DFT results

Crystal & Space group & Case & Method & Result \\
\hline
rock-salt MgSe & Fm-3m & - & the RPA on two polymorphs (on r2SCAN's orbitals) & energy above the other polymorph in the random phase approximation -7 meV per atom \\
monoclinic Sc2GeO5 & C2/c & - & HSE06 hybrid DFT & calculated E_gap 6.18 eV \\
Hg2Ta2O7 & Fd-3m & - & r2SCAN+rVV10 & crystal density 10.19 g/cm³; energy above the convex hull of competing phases -26 meV per atom; cohesive energy per atom 5.67 eV per atom \\
β-BaZn2As2 & I4/mmm & - & r2SCAN+rVV10 & enthalpy of formation -0.82 eV per atom \\
cubic KBa12Sr3Ir8Ta8O48(1 0 0) & F-43m & - & r2SCAN meta-GGA & surface energy 1.35 J/m^2 \\
Ca4Sn3Te7 & R-3m & (0001) surface & r2SCAN+rVV10 & surface energy 0.42 J/m^2 \\
orthorhombic cesium niobium oxide CsNb2O5 & Pnma & - & r2SCAN meta-GGA & crystal density 5.10 g/cm³; energy above the convex hull of competing phases 29 meV per atom; cohesive energy per atom 6.21 eV per atom; DOS at the Fermi level 0.17 per eV per atom \\
tetragonal SrCu16Be7Ge7SiSe32 & P-42m & - & HSE06 hybrid DFT & energy above the convex hull of competing phases 47 meV per atom \\
tetragonal palladium selenide PdSe(1 1 0) & P42/mmc & - & r2SCAN meta-GGA & surface energy 0.60 J/m^2 \\
orthorhombic CdInO(BO3) & Pnma & - & the study of doping limits (r2SCAN, against HSE06's band edges) & p-type doping limit relative to the valence band maximum 1.80 eV; n-type doping limit (E_CBM − EF) 0.28 eV \\
monoclinic rubidium titanium oxide Rb5Ti8O18 & Pm & - & r2SCAN meta-GGA & enthalpy of formation -3.00 eV per atom \\
rhombohedral cesium palladium carbide Cs6Pd3C4 & R-3 & - & r2SCAN meta-GGA & mean atomic volume 29.4 Å^3/atom \\
monoclinic lithium copper hafnium oxide Li23CuHf12O36 & C2 & - & r2SCAN meta-GGA & EST (hole) 1.07 eV; position of the hole polaron level relative to the valence band edge 2.09 eV \\
orthorhombic RhSiTe(0 0 1) & Pbca & - & RPBE & energy of hydrogen adsorption with the revised Perdew–Burke–Ernzerhof (RPBE) functional 0.35 eV \\
rhombohedral Sc2ZrTlP2Se2(0001) & R-3m & - & r2SCAN meta-GGA & E_vac − EF 3.21 eV \\
LiNbSeS & Pnma & (100) surface & r2SCAN+rVV10 & valence band maximum below the vacuum level 2.27 eV \\